Within r2SCAN, an O atom (bonded to 3 In; 2.79 Å from the defect) at an O vacancy holding one H (charge +1; as H on metal; the missing O was bonded to 3 In; nearest metals In at 2.0 Å, In at 2.5 Å, Zn at 2.8 Å, In at 2.9 Å and In at 3.3 Å) in amorphous In-Ga-Zn oxide (In:Ga:Zn = 4:2:3) (remark: not checked against measurements; a learned potential made the glass; without the cell's charged background, about 0.2 eV higher per unit of positive charge; with the core hole its sign may differ) is found to have an initial-state O 1s binding-energy shift (relative to its element's mean in the defect-free film) of -0.11 eV and an initial-state O 1s binding-energy shift (relative to the same atom without the defect) of 0.07 eV.
Within rev-vdW-DF2//r²SCAN+rVV10, the reaction Al(OCH3)3* → Al vacancy + Al(OCH3)3(g) at a top Al atom (originally bonded to 3 F and 3 O) on (0001) surface of fluorinated α-Al2O3, 10.2 F atoms/nm² (in a rebuilt form of the surface, 1.37 nm² cell) (remark: not checked against measurements; the starting site has a lower form; the surface has many rebuilt forms, and lower ones may exist) is found to have a desorption energy of the etch product of 6.14 eV.
Within r²SCAN+rVV10, tricarbonyl(trimethylenemethane)ruthenium adsorbed on a full inhibitor layer of (dimethylamino)trimethylsilane (bound by SiMe3(NMe2) + H* → SiC3H9* + C2H7N; 2.5 per nm²), less one molecule per cell, on disordered RuO2/Ru(0001) with 3.8 OH nm⁻², a stand-in for ruthenium's native oxide (1.57 nm² cell) (remark: one patch of a glass that a learned potential made) is found to have a shortest distance from the molecule's Ru to the surface's O of 2.19 Å, a shortest distance from the molecule's C to the surface's Ru of 2.08 Å, a height of the precursor's Ru above the undisturbed layer's top heavy atom of -0.4 Å and a net Bader charge of the adsorbed molecule of 0.54 e.
Within PBE0-D3(BJ)/SMD//B3LYP-D4, the cleavage of the Ge–Si bond by HF in water for the GeF3-SiH3 cluster model of SiGe (3 further explicit waters, etchant at 1 mol/L, associative path) (remark: this method missed its lab check; ωB97M-V's barriers for Ge and SiGe are far above those from measured etch rates) is found to have a Gibbs energy barrier at 25 °C (largest rise from the reactants or any minimum reached first) of 180.3 kJ/mol and a log10 of the Eyring rate per bond in s⁻¹ (25 °C, 1 mol/L of etchant) of -18.8.
Within HSE06, orthorhombic SrAu3In3 (space group Pmmn, orthorhombic) (r2SCAN structure, axes a < b < c) is found to have a ballistic conductance per area (across the (001) plane) of 0.343 ×10¹⁵ S/m², a ballistic conductance per area (across the (100) plane) of 0.487 ×10¹⁵ S/m², a ballistic conductance per area (across the (010) plane) of 0.404 ×10¹⁵ S/m², a ballistic conductance per area (across the (110) plane) of 0.466 ×10¹⁵ S/m², a ballistic conductance per area (across the (101) plane) of 0.463 ×10¹⁵ S/m² and a ballistic conductance per area (across the (011) plane) of 0.380 ×10¹⁵ S/m².
The reaction 1/2 H2(g) → H(surface) on initially bare TiN(100), after adsorbing 5.6 H per nm² (0.71 nm² cell) was studied in rev-vdW-DF2//r²SCAN+rVV10 (remark: not checked against measurements; a rebuilt layer, which a real surface needn't reach), where its mean reaction energy (from zero up to this coverage) equals 0.16 eV and its mean reaction energy (from 2.8 per nm² up to this coverage) equals 0.01 eV.
Within scalar-relativistic LDA, an isolated pair of neutral He and Fe atoms (lowest electronic state found, relative to the separate atoms) (remark: not checked against measurements) is found to have an interaction energy (2 Å apart) of 0.188 eV, an interaction energy (2.2 Å apart) of 0.115 eV, an interaction energy (2.4 Å apart) of 0.064 eV, an interaction energy (2.6 Å apart) of 0.036 eV, an interaction energy (2.8 Å apart) of 0.015 eV and an interaction energy (3 Å apart) of 0.003 eV.
Within PBEsol ΔSCF on r²SCAN+rVV10 geometries, an F atom (bonded to Si and Ti of the surface; one of 2 alike) of reacted octafluorocyclobutane (split into F (on Ti), C4F5 (on Ti) and 2 × F (on Si and Ti)) on bare C54-TiSi2(001) (coverage 0.64 per nm²) (remark: its lab check passed, but had no case like this; the thin slab distorts; the surface is metastable, as it has a lower form; other products may be lower) is found to have a core-level F 1s binding energy (from the Fermi level, calibrated to one measured line) of 685.19 eV.
gaseous CH3Cl (name: chloromethane) was studied in ωB97M-V//ωB97X-D3(BJ), where its Cl 3p share of the orbital emptied by vertical ionization equals 88 %, its H 1s share of the orbital emptied by vertical ionization equals 8 % and its root-mean-square radius of the orbital emptied by vertical ionization equals 1.3 Å.
Within PBEsol + Boltzmann transport with a constant mean free path, BaNi2Si2 (space group Cmcm) (r2SCAN structure, axes b < a < c) (remark: the same calculation in r2SCAN missed its lab check; the mean Hall coefficient's sign depends on the scattering that is assumed) is found to have an ordinary weak-field Hall coefficient at 295 K (negative if electron-like) (field along a) of -0.759 ×10⁻¹⁰ m³/C, an ordinary weak-field Hall coefficient at 295 K (negative if electron-like) (field along b) of 4.36 ×10⁻¹⁰ m³/C, an ordinary weak-field Hall coefficient at 295 K (negative if electron-like) (field along c) of -6.04 ×10⁻¹⁰ m³/C and an ordinary weak-field Hall coefficient at 295 K (negative if electron-like) (averaged over directions) of -0.814 ×10⁻¹⁰ m³/C.
Within r²SCAN+rVV10, polar orthorhombic (Pca21) Hf0.5Zr0.5O2 with Al on 6.25% of the cation sites and Ta on 6.25% of the cation sites (stress-free, one quasi-random Hf14Zr14Al2Ta2O64 cell) is found to have a mean static permittivity (at fixed strain) of 23.6, a static permittivity along the long axis a (at fixed strain) of 19.7, a static permittivity along b (at fixed strain) of 25.6 and a static permittivity along the polar axis c (at fixed strain) of 25.6.
Within r²SCAN+rVV10, a surface W atom (bonded to H and 10 W, and to N of the adsorbate; 0.1 Å above the adsorbate-free surface's top heavy atom) beside the adsorbed product of the step aniline → NHPh* + H* (aniline dissociates at a bond to H) on pristine W(110) (coverage 0.88 per nm²) (remark: the product may have lower forms) is found to have a bond length W-H of 2.03 Å, a shortest bond length W-W of 2.71 Å, a longest bond length W-W of 3.25 Å and a bond length W-N (to the adsorbate) of 2.35 Å.
Within r²SCAN+rVV10, rs-Ga0.75Sc0.25N with 8.33 cation% B (stress-free, one quasi-random Ga32Sc12B4N48 cell) (remark: not checked against measurements) is found to have a lattice constant a of 4.346 Å.
Within PBE0-D3(BJ)//ωB97X-D3(BJ), gas-phase SbS2 fragmenting into SbS and atomic sulfur (remark: not checked against measurements) is found to have a bond dissociation energy at 0 K of 2.57 eV.
Within HSE06 ΔSCF on r²SCAN+rVV10 geometries, an O atom (bonded to C; one of 6 alike) of gaseous hexacarbonylmolybdenum (Mo(CO)6) (isolated molecule) (remark: its lab check passed, but lacked some of these elements) is found to have a core-level O 1s binding energy (from the vacuum level, calibrated to one measured line) of 539.79 eV and a core-level O 1s binding-energy shift (relative to O bonded to 2 H in gaseous H2O) of -0.11 eV.
Within HSE06 on r²SCAN geometries, an In atom (neighbours O at 2.09, 2.09, 2.09, 2.16 and 2.29 Å; nearest metal In at 3.22 Å; 3.16 Å from the defect) at an O vacancy holding one H (charge 0; as H on metal; the missing O was bonded to 1 In and 2 Zn; nearest metals Zn at 1.8 Å, Zn at 2.0 Å, In at 2.1 Å, In at 3.2 Å and Zn at 3.3 Å) in amorphous In-Zn-O with In:Zn = 1:2 (remark: a learned potential made the glass; it may ionize in a larger cell; this form is never the stable one in HSE06) is found to have a net s spin on the atom (in its PAW sphere) of 0.005 electrons, a net p spin on the atom (in its PAW sphere) of 0.003 electrons and a net d spin on the atom (in its PAW sphere) of 0.001 electrons.